CaMg3AsSe2Cl in Immm
functional: MVS
electron effective mass m*: 0.36 m0

ScZn$_{3}$InO$_{6}$ in R3m, no. 160
functional: r2SCAN+rVV10
electron effective mass m*: 0.26 m0

GdSiO in C2/m, no. 12
functional: DFT (r2SCAN)
remark: doubtful
electron effective mass m*: 0.32 m0

RbMgAs$_{3}$O$_{6}$ in R3, no. 146
functional: r2SCAN-L
electron effective mass m*: 1.00 m0

In$_{2}$Ga$_{5}$N$_{7}$ in R3m, no. 160
functional: DFT (PBEsol)
remark: doubtful: the gap is so narrow that the bands may be inverted
electron effective mass m*: 0.07 m0

SrAl2O4 in Ama2
functional: MS1
electron effective mass m*: 0.45 m0

CaCAs$_{2}$ in R$\bar{3}$m, no. 166
functional: DFT (LDA)
remark: doubtful
electron effective mass m*: 0.17 m0

KB$_{2}$NbO$_{6}$ in R$\bar{3}$, no. 148
functional: DFT (PBEsol)
remark: doubtful
electron effective mass m*: 1.13 m0

Cd$_{3}$MgSeTe$_{3}$ in Pmm2, no. 25
functional: OFR2
electron effective mass m*: 0.11 m0

Sr6Bi3I2Br in C2/m
functional: HISS
electron effective mass m*: 0.21 m0

Mg$_{2}$ScNbO$_{6}$ in Fm$\bar{3}$m, no. 225
functional: DFT (PBEsol)
electron effective mass m*: 0.28 m0

Ba$_{2}$SbAsO$_{6}$ in Fm$\bar{3}$m, no. 225
functional: DFT (r2SCAN)
electron effective mass m*: 0.26 m0

LuInS$_{2}$ in P6$_{3}$/mmc, no. 194
functional: hybrid DFT (HSE06)
electron effective mass m*: 0.36 m0

K$_{2}$Na$_{2}$SiO$_{4}$ in C2/m, no. 12
functional: DFT (LDA)
electron effective mass m*: 0.33 m0

CsBa$_{2}$F$_{5}$ in I4/mmm, no. 139
functional: DFT (PBEsol)
electron effective mass m*: 0.48 m0

InAsS3 in C2/m
functional: rVV10
remark: doubtful
electron effective mass m*: 0.43 m0

RbMgAsBrCl$_{5}$ in P1, no. 1
functional: BEEF-vdW
electron effective mass m*: 1.50 m0

Mg$_{2}$ZnCdSe$_{4}$ in I$\bar{4}$, no. 82
functional: r2SCAN+D3(BJ)
electron effective mass m*: 0.18 m0

CsRbSr2Bi2 in P4mm
functional: PBEsol+D3
electron effective mass m*: 0.15 m0

Fr$_{2}$NbSeI$_{3}$Cl$_{2}$ in Cm, no. 8
functional: DFT (PBEsol)
electron effective mass m*: 1.00 m0

YGaTe$_{3}$ in Cmc2$_{1}$, no. 36
functional: HSE06+D3(BJ)
electron effective mass m*: 0.27 m0

NaGaH$_{4}$ (sodium gallium hydride) in F$\bar{4}$3m, no. 216
functional: hybrid DFT (HSE06)
electron effective mass m*: 0.50 m0

BaMg$_{2}$SbBi in P3m1, no. 156
functional: DFT (LDA)
electron effective mass m*: 0.30 m0

LiBeBi in P63mc
functional: DFT (r2SCAN)
electron effective mass m*: 0.34 m0